Within HISS, a (010)-oriented AuBaS3Sc surface in P21/m, monoclinic (thickness t = 9.8 Å) is found to have an IP of 5.77 eV.
a (0001)-oriented Au3CaZn3 surface in P63/m, hexagonal (thickness t = 6.3 Å) was studied in HSE12 (remark: doubtful), where its density of electronic states g(E) within roughly 0.2 eV on either side of the Fermi level equals 0.280 states/eV per atom.
Within r²SCAN-L, HfTiTe4 in Imma is found to have a density of electronic states g(E) within roughly 0.4 eV on either side of the Fermi level of 0.400 states/eV per atom.
a (11-20)-oriented Cu2O4ScY surface in P-3m1, trigonal (thickness t = 6.7 Å) was studied in r2SCAN meta-GGA, where its calculated bandgap energy equals 2.51 eV.
Within BLYP, the (100) surface of Pd6CuAl2 in Fmmm (6.0 Å film) (remark: doubtful) is found to have a density of electronic states g(E) within roughly 0.2 eV on either side of the Fermi level of 0.358 states/eV per atom.
A free-standing 2D crystal of GaSnTe in R-3m, rhombohedral (1 monolayer) was studied in rVV10, where its cleaving energy equals 0.33 J m⁻².
a (10-11)-oriented Al2CoNi2 surface in R-3m, rhombohedral (thickness t = 9.1 Å) was studied in r²SCAN+rVV10, where its magnetization M equals 0.33 μB per atom.
Within DFT-LDA, neutral antisite copper on the aluminum sublattice in Al2Cu3Y in P6/mmm, hexagonal (vs. pure elements, 36 atoms/cell) (remark: doubtful: it includes the strain energy of another functional's geometry) is found to have a formation energy E_f of 0.76 eV.
Within vdW-DF2, a (100)-oriented Co2CuZr2 surface in P4/mbm, tetragonal (thickness t = 13.2 Å) is found to have a workfunction of 3.95 eV.
A germanium-for-antimony substitution in BiSb2Sc4 in I-42d, tetragonal (on 1 of 8 sublattice sites) was studied in r2SCAN meta-GGA, where its substitution energy E_sub equals 0.30 eV.
A free-standing 2D crystal of Se4SnV in C2/m, monoclinic (2L) was studied in r²SCAN+D3(BJ), where its density of electronic states g(E) within roughly 0.2 eV on either side of the Fermi level equals 0.342 states/eV per atom, its spin polarisation in the vicinity of the Fermi level equals 71.12 % and its largest local magnetic moment (spin contribution) equals 1.371 Bohr magnetons.
Within DFT (PBEsol), Ir substituting for Co in CoSi in P21/c (1 in 16) is found to have a density of electronic states g(E) within roughly 0.4 eV on either side of the Fermi level of 0.242 states/eV per atom.
The (001) surface of MoNi2 in I4/mmm (10.7 Å film) was studied in MACE-MPA-0 (machine-learned potential), where its surface energy equals 2.38 J m⁻².
Within OFR2, a neutral missing selenium atom (site 3 of 3) in Ag2SSe3SiSr in P1, triclinic (32-site supercell) is found to have a calculated largest energy gap near the Fermi level of 1.089 eV and a calculated gap between the highest occupied and lowest unoccupied levels of 1.089 eV.
Within vdW-DF-cx, a selenium-for-copper substitution (site 2 of 2) in BaCu3O4 in Cmmm, orthorhombic (on 1 of 12 sublattice sites) is found to have a calculated gap between the highest occupied and lowest unoccupied levels of 0.000 eV.
Within MACE-MPA-0 (machine-learned potential), a neutral hydrogen interstitial in Ga3Sb3Y10 in P-62m, hexagonal (vs. pure elements, 32 atoms/cell) is found to have a formation energy E_f of -0.90 eV.
Within PET-MAD-S 1.6 (machine-learned potential), Ag2HgS2Se2Sn in P1, triclinic is found to have a mean atomic volume of 26.3 Å³ per atom.
Within r2SCAN meta-GGA, an arsenic-for-germanium substitution in AlGeV6 in Pm-3, cubic (on 1 of 4 sublattice sites) is found to have a substitution energy E_sub of -0.59 eV.
a (001)-oriented marcasite-type NiSe2 surface (thickness t = 9.1 Å) was studied in DFT (PBEsol), where its surface energy equals 0.62 J m⁻².
Within DFT (PBEsol), a (110)-oriented La5PtZn4 surface in P4/mmm, tetragonal (thickness t = 10.4 Å) (remark: doubtful: the cells may differ in a second way, such as a distortion that only some of them made, so their differences needn't come from the stated change) is found to have a surface energy of 0.87 J m⁻².
Within DFT (PBEsol), a (110)-oriented CoGaMnPt surface in F-43m, cubic (thickness t = 6.3 Å) is found to have a surface energy of 1.95 J m⁻².
Neutral antisite astatine on the strontium sublattice in AtPSr2 in R-3m, rhombohedral (28-site supercell) was studied in B1WC (remark: doubtful), where its calculated largest energy gap near the Fermi level equals 0.906 eV and its calculated gap between the highest occupied and lowest unoccupied levels equals 0.906 eV.
Within r2SCAN meta-GGA, BaBiLa in I4/mmm, tetragonal is found to have a mean atomic volume of 40.3 Å³ per atom.
A zinc-for-bismuth substitution in tetragonal scheelite BiO4V (12.5% Zn-doped) was studied in DFT (PBEsol), where its calculated largest energy gap near the Fermi level equals 2.087 eV and its calculated gap between the highest occupied and lowest unoccupied levels equals 0.000 eV.